{"formula": "PbO (lead(II) oxide)", "case": "freestanding sheet, at the lattice parameters of SnO", "xc": "DFT-HSE06", "calculated minimum direct energy gap [eV]": 3.873}
{"formula": "tetragonal C₂In₂Mn₃Re₃", "sg": "P4̄m2", "case": "-4.5% (001) biaxial strain, out-of-plane dimension fixed", "xc": "SCAN", "remark": "not the ground state", "DOS near E_F (about ±0.2 eV) [states/eV per atom]": 0.588, "spin polarisation near the Fermi level [%]": -23.24, "highest spin magnetic moment among all atomic sites [μB]": 2.646}
{"formula": "trigonal CNTiW", "sg": "P3̄m1", "case": "ε_biax = +1.5% in the (0001) plane", "xc": "DFT-PBEsol", "relative change in the (0001) interplanar spacing [%]": -1.075}
{"formula": "rhombohedral AgAuCd₆", "sg": "R3̄m", "xc": "PET-OMat-S (machine-learned potential)", "volume [A^3/atom]": 20.6}
{"formula": "Cd3Zn3Se2Te4", "sg": "P3m1", "case": "+3% uniaxial strain along [1-100], other dimensions held", "xc": "DFT-PBE", "mean nearest-neighbor separation [Å]": 2.662, "minimum first-shell distance around Te [Å]": 2.674, "distance from Te to its farthest first-shell neighbor [Å]": 2.865}
{"formula": "monoclinic GeHfN₈Si₄", "sg": "Pm", "case": "ε_biax = +2.4% in the (001) plane", "xc": "DFT-PBEsol", "volume [A^3/atom]": 12.1}
{"formula": "cubic ZrNF (zirconium nitride fluoride)", "sg": "F4̄3m", "xc": "DFT-PBEsol", "total (electronic + ionic) dielectric constant": 35.1}
{"formula": "orthorhombic AgCo₂Cu₃Sn₂", "sg": "Amm2", "xc": "DFT-PBEsol", "net magnetic moment μ [Bohr magnetons per atom]": 0.21}